DFT results

Compound; Space group; System; Functional; Result; observed
CoNa₂N; P3̄m1, trigonal; -; DFT-HSE06; calculated E_gap 2.2 eV; -
GdHO; F-43m; (211) surface; DFT-r2SCAN; surface energy 1.3 J m⁻²; -
rock-salt strontium sulfide; -; (100) face; r2SCAN+rVV10; surface energy 0.6 J m⁻²; -
Ti₂Gd₂O₅Se₂; I4/mmm, tetragonal; -; DFT-r2SCAN; total magnetic moment per atom 0.0 μ_B/atom; -
IrSbPS4Br3; P-1; Si on P's site; the study of a defect (r2SCAN+rVV10, along one configuration coordinate); "RT width of the acceptor PL band 0.35 eV; Huang–Rhys parameter S of the defect center 12.5"; -
AlLaTeO₆; P3̄1c, trigonal; -; an estimate of Ce³⁺'s light (r2SCAN+U ΔSCF and a learned potential's force constants, scaled to measurement); est. Ce(III) 5d-to-4f transition energy in emission 3.22 eV; -
InMg₂CuSe₄; Cm, monoclinic; -; r2SCAN+rVV10; "elongation of the equilibrium crystal shape 1.2; flatness of the minimum-surface-energy crystal shape 1.07; sphericity Ψ of the equilibrium particle shape 0.94"; -
rock-salt vanadium carbide; -; -; DFT-PBEsol; "volumetric mass density 5.99 g/cm3; E_hull (compound itself excluded from the hull) 68 meV per atom; Fermi-level density of states 0.54 per eV per atom"; density 5.649 g/cm³ (cubic)
rocksaline MoMgN₂; -; (0001) face; DFT-r2SCAN; surface energy 2.8 J m⁻²; -
YOsIr; Amm2; (001) surface; DFT-r2SCAN; surface energy 2.4 J m⁻²; -
NbGeAs; P4/nmm, tetragonal; -; r2SCAN+rVV10; bulk modulus B 153 GPa; -
PtNiP₄; P2₁/c, monoclinic; -; r2SCAN+rVV10; total magnetic moment per atom 0.0 μ_B/atom; -
KBa3Cu8S8; Pm; (201) surface; the study of adsorption in HSE06 (starting from r2SCAN's structures); "HSE06 ΔE_ads(H) -0.54 eV; E_ads of CH₃ (HSE06) 0.36 eV; HSE06 adsorption energy difference E_ads(H) − E_ads(CH₃) -0.90 eV"; -
Zr2NbN3; I4/mmm; neutral N vacancy; r2SCAN with the RPA's correction; N vacancy formation energy with RPA correction 1.73 eV; -
AlGeTaO₆; Pbcn, orthorhombic; -; DFT-r2SCAN; bulk modulus B 252 GPa; -
AlB2-type vanadium diboride; P6/mmm, hexagonal; temperature: 1600; PET-MAD, by classical dynamics at 300 K; linear thermal expansion coefficient at 300 K from molecular dynamics with a universal interatomic potential 11.1 ppm/°C; -